compound, symmetry, system, theory, result
Ga₄NAs₂Sb, "I4̄2m, tetragonal", "N-site O, 1 out of 4", DFT-PBEsol, calculated energy of the lowest unoccupied state relative to the highest occupied state 0.000 eV
ordered Ga₀.₄Al₀.₅In₀.₁P₀.₄Sb₀.₆, "Cm, monoclinic", -, PET-OMat-S (machine-learned potential), "polycrystalline longitudinal sound velocity 4.646 km s⁻¹; speed of sound (shear waves, polycrystal) 2.619 km s⁻¹; Debye temperature ΘD from the average sound velocity 290.4 K"
iron cobalt germanide FeCo₄Ge, "C2/m, monoclinic", "(100) surface plane, t_film = 14.9 Å", DFT-HSE06, total magnetic moment per atom 1.74 μB per atom
strontium calcium gallium phosphide Sr₂CaGa₂P₄, "P1, triclinic", -, DFT-PBEsol, volume per atom 23.4 A^3/atom
SbAs₃Te₆, "P2₁/m, monoclinic", "As-site P (site 1 of 3), 1 out of 12", GW (G0W0@r²SCAN), calculated largest gap near EF 0.633 eV; calculated energy of the lowest unoccupied state relative to the highest occupied state 0.633 eV
Sn₂Mg₂GeO₈, "C2/m, monoclinic", -, DFT-PBEsol, heat of formation -1.97 eV atom⁻¹
calcium nickel phosphide CaNi₂P₄, "Fddd, orthorhombic", -, SevenNet-l3i5 (machine-learned potential), lowest q = 0 optical phonon frequency ν_opt (minus sign if imaginary) 78.55 1/cm
Ca2Pd2Cu, Immm, "(100) surface, 8.5 Å film", DFT-HSE06, E_vac − EF 3.04 eV
calcium scandium antimonide CaScSb, "I4/mmm, tetragonal", "(001) surface plane, t_film = 16.0 Å", DFT (LDA), density of states N(E) averaged over approximately EF ± 0.2 eV 1.229 states/eV per atom
lanthanum scandium rhodium silicide LaScRhSi₂, "I4̄m2, tetragonal", "(100) surface plane, t_film = 6.2 Å", DFT-HSE06, E_vac − EF 3.61 eV
titanium niobium carbide TiNb₄C₄, "I4/m, tetragonal", "(001) surface plane, t_film = 8.9 Å", MACE-MPA-0 (machine-learned potential), E_surf 1.98 J m⁻²
barium copper selenide BaCuSe₂, "P4/nmm, tetragonal", -, MACE-MPA-0 (machine-learned potential), lowest q = 0 optical phonon frequency ν_opt (minus sign if imaginary) 40.67 1/cm
magnesium copper silver iodide MgCuAgI₄, "I4̄, tetragonal", -, GFN1-xTB (tight binding), electron effective mass 0.44 m_0
D022 niobium trialuminide, "I4/mmm, tetragonal", "Al-site As (site 1 of 2), 1 out of 27", DFT-r2SCAN, energy of substitution 1.38 eV
yttrium oxyorthogermanate, "C2/c, monoclinic", "O-site C (site 5 of 5), 1 out of 20", DFT-PBEsol, energy of substitution 8.46 eV
intermetallic Ta₃W₂Mo, "P3m1, trigonal", -, EAM (force field), Hill shear modulus 99.94 GPa; VRH-averaged elastic modulus E 263.0 GPa; elastic constant C11 380.8 GPa; elastic constant C12 174.2 GPa; elastic constant C13 162.4 GPa; elastic constant C33 382.6 GPa